Calculated properties

- monoclinic HfO2, sulfur substituting for oxygen paired with an interstitial hydrogen atom (S_O–H_i), C1-symmetric defect at the 3-fold O site, q = -1: PBEsol at r2SCAN's lattice shortest H–Hf bond length at the defect 1.924 angstrom
- HfZrO4 (space group Pc), Y on Zr's site next to interstitial H, polar orthorhombic phase, Hf and Zr in alternate (001) planes, charge -2, C1 symmetry: RPBE at r2SCAN's lattice bond length r(H–Hf) at the defect centre (96-site cell, one-point Brillouin-zone sampling) 2.008 angstrom
- zircon-type HfSiO4, oxygen monovacancy paired with an interstitial hydrogen atom (V_O–H_i), defect charge -1, C1 point symmetry: HSE06 at r2SCAN's lattice shortest H–Hf bond length at the defect 1.907 angstrom